Computed values

PBE gives ordered ZnSe0.5Te0.5 [P3m1] (remark: without LO-TO splitting) a highest phonon wavenumber at q = 0 (without LO–TO splitting) of 197 cm^-1.